gaseous SnH (name: tin monohydride) was studied in binary-encounter-Bethe (BEB) theory on G0W0 levels//ωB97X-D3(BJ) (remark: this method missed its lab check), where its peak total electron-impact ionization cross section equals 5.98 Å².
Within binary-encounter-Bethe (BEB) theory on G0W0 levels//ωB97X-D3(BJ), gaseous HfCl3(OtBu) (name: (tert-butoxo)trichlorohafnium) (remark: not checked against measurements) is found to have a peak total electron-impact ionization cross section of 26.8 Å² and an electron energy at the peak of the ionization cross section of 73 eV.
gaseous CoCl2(NH2) (name: amidodichlorocobalt) was studied in binary-encounter-Bethe (BEB) theory on G0W0 levels//ωB97X-D3(BJ) (remark: not checked against measurements), where its peak total electron-impact ionization cross section equals 12.4 Å² and its electron energy at the peak of the ionization cross section equals 84 eV.
Within binary-encounter-Bethe (BEB) theory on G0W0 levels//ωB97X-D3(BJ), gaseous AlH(NCO) (name: hydrido(isocyanato)aluminium) (remark: this method missed its lab check) is found to have a peak total electron-impact ionization cross section of 8.23 Å².
Within binary-encounter-Bethe (BEB) theory on G0W0 levels//ωB97X-D3(BJ), gaseous ZrF(OH)3 (name: fluorotrihydroxozirconium) (remark: not checked against measurements) is found to have a peak total electron-impact ionization cross section of 11.7 Å² and an electron energy at the peak of the ionization cross section of 94 eV.
gaseous Zn(SMe)2 (name: bis(methanethiolato)zinc) was studied in binary-encounter-Bethe (BEB) theory on G0W0 levels//ωB97X-D3(BJ) (remark: this method missed its lab check), where its peak total electron-impact ionization cross section equals 17.4 Å².
gaseous AlMe(dmae) (name: (2-dimethylaminoethoxo)(methyl)aluminium) was studied in binary-encounter-Bethe (BEB) theory on Hartree-Fock orbitals with an ωB97M-V threshold (remark: this method missed its lab check), where its peak total electron-impact ionization cross section equals 19.7 Å².
Within binary-encounter-Bethe (BEB) theory on Hartree-Fock orbitals with an ωB97M-V threshold, gaseous PCl2(hmds) (name: (bis(trimethylsilyl)amino)dichlorophosphine) (remark: this method missed its lab check) is found to have a peak total electron-impact ionization cross section of 33.5 Å².